Calculated properties

| crystal | space group | system | theory | remark | result |
|---|---|---|---|---|---|
| amorphous InGaZnO4 capped with amorphous Al2O3 | - | O atom (bonded to 3 Al at 1.72 to 1.93 Å; 2.9 Å from the defect's centre; 2.9 Å into the amorphous Al2O3 from the interface) at an O vacancy with 2 N in place of 2 O beside it (charge +3; spin moment 1 μB; 0.5 Å into the amorphous Al2O3 from the interface) in a stack | PBEsol ΔSCF on HSE06 geometries | atoms' shifts narrowly missed their lab check; one small model of the interface; includes a wider rearrangement of the stack; an unsure alignment; atoms move off their sites | initial-state contribution to the O 1s core-level shift relative to the same atom without the defect 0.44 eV; contribution of final-state screening to the oxygen 1s XPS shift compared with the same atom without the defect -0.08 eV |
| the aqueous cleavage of the Si-N bond of SiF3-NHSiH3 (a cluster model of silicon nitride) by water (helped by H2SO4) | - | 3 further explicit waters, etchant at 1 mol/L, its parts already together, associative path | LC-ωPBE-D3(BJ)/SMD//B3LYP-D4 | this method missed its lab check; the change with temperature is unreliable; rough, as its top isn't a saddle; ωB97M-V's Si-N barriers are far below those from measured etch rates | log10 of the reaction rate per bond in 1/s from the Eyring equation at 80 °C with the preassociated etchant complex at 1 M 5.5; log10 of the reaction rate per bond in 1/s from the Eyring equation at 160 °C with the preassociated etchant complex at 1 M 5.4 |
| Si2N2O | Cmc21 | Ni on Si's site, net spin 3 μB at charge -1 and 2 μB at charge -2 | DD-r2SCAN | such values missed their lab check | free-to-bound emission linewidth at 0 K (electron capture in charge state -1) 0.59 eV; spectral width of the emission at T = 0 K (h⁺ capture, initial q = -2) 0.59 eV |
| Si_Ge in a puckered GeSe single layer without substrate | - | - | rev-vdW-DF2 | not checked against measurements | formation energy when neutral (from diamond-structure Si and diamond-structure Ge) 0.54 eV |
| conversion of one adsorbed Si2H6 to 2 adsorbed SiH3 species on the molybdenum (110) surface precovered by (CH3)3CN at an areal density of 1.7 per nm² | - | 1.75 nm² cell | RPBE//rev-vdW-DF2 | not checked against measurements; an adsorbed state may be short-lived; only a state on top of the layer, and a chemisorbed one may have been missed; it may split as it lands | ΔE of reaction with adsorbates at infinite separation -3.59 eV |
| AlAs | - | H–vacancy defect pair (H_i–V_Al), charge 0, C3v symmetry, local vibrational mode: the 2nd highest of 2, a bend or wag of H across its bond to As, 2-fold degenerate | PBEsol at r2SCAN's lattice | the ground state's spin is unsure | ω_harm (64-site cell, 1 k-point) 515 cm⁻¹ |
| polar o-Hf0.75Zr0.25O2 with 3.12% of the cations replaced by Sr and 1.56% of the O sites left vacant as compensation | - | stress-free, one quasi-random Hf23Zr8SrO63 cell, lowest unconstrained path found for polarization reversal in 32 formula units | GGA-PBEsol | not checked against measurements | ferroelectric switching barrier 51.3 meV per formula unit |
| perovskite SrTiO3 with 4 Sr replaced by Ba in a supercell of 8 formula units | - | one quasi-random cell, (110) film at -2% biaxial strain, space group Ama2, pseudocubic axes a ≤ b | GGA-PBEsol | the same calculation in r2SCAN+rVV10 missed its lab check; for one orientation of the dopants; the cell is polar, so this may be a frozen ferroelectric's response; r2SCAN+rVV10 missed a lab check of how strain shifts anatase's soft mode; omits the quantum motion that keeps real SrTiO3 non-polar | soft phonon frequency for polarization along a 150 cm⁻¹; frequency of the soft mode polarized along b 150 cm⁻¹; frequency of the soft mode polarized along c 104 cm⁻¹; ratio of the soft-mode dielectric strength to the ionic permittivity along a 0.13; soft-mode fraction of the ionic dielectric constant along b 0.13; soft-mode share of the c-axis lattice permittivity 0.15 |
| Mg at the coincidence interface of Mo(110) with N-terminated TiN(111) | - | one solute atom per 0.98 nm², matched at 14:13 surface cells, rotated by 0.8°, TiN strained by 0.2% and -2.7% | RPBE | not checked against measurements; an idealized interface, with no sites tried inside the TiN | solute binding energy at the most stable site relative to a substitutional site in bulk Mo, negative if bound -0.97 eV |
| amorphous InGaO_x (In/Ga = 1/5) | - | Ga atom (bonded to 4 O; 3.98 Å from the defect) at an O vacancy (charge +2; the missing O was bonded to 3 Ga; nearest metals Ga at 2.2 Å, Ga at 2.6 Å, Ga at 2.9 Å, Ga at 3.1 Å and Ga at 3.1 Å) | r²SCAN | such values missed their lab check; a learned potential made the glass | ⁷¹Ga quadrupolar coupling constant C_Q -17.4 MHz; ηQ 0.77 |
| tetragonal SrTiO3 | No. 140 | W substituting for Ti (W_Ti), net spin 0 μB at charge +2 and 1 μB at charge +1 | HISS | depends on the cell's size; may include a distortion of the host itself | configuration coordinate displacement ΔQ for the +2/+1 transition 1.49 amu^½ Å; largest shift in atomic position between the relaxed +2 and +1 charge states 0.08 Å |
| amorphous In-Ga oxide (In:Ga = 1:2) | - | O atom (bonded to 2 Ga; 3.58 Å from the defect) at an O vacancy (charge +2; the missing O was bonded to 2 In and 1 Ga; nearest metals In at 2.2 Å, In at 2.3 Å, Ga at 2.8 Å, Ga at 3.3 Å and Ga at 3.5 Å) | r²SCAN | such values missed their lab check; a learned potential made the glass; includes a lasting rearrangement of the glass | electric quadrupole coupling constant C_Q of the O-17 nucleus 4.96 MHz; ηQ 0.89 |